Simulation summary

Task: estimate the r²SCAN molecular dynamics result for the recoil ejection of WO from the surface of tungsten (110) with 0.5 monolayer of adsorbed oxygen in threefold hollow sites, forming a (2×1) superstructure (outward-normal kick to the whole WO group incl. shared ligands, 10 W-W and 2 O-W bonds to the surface, W 1.20 Å below the highest atom, 1.13 nm² cell, 0 K, single trajectory at 10.74 eV recoil).
Answer: θ_exit (from the surface normal, as the W comes clear) 28 deg, E∥ of W as it clears the surface 0.11 eV, slab kinetic energy at the moment of W escape 0.47 eV and Δr_max of the slab atoms as the ejected W comes clear 0.39 Å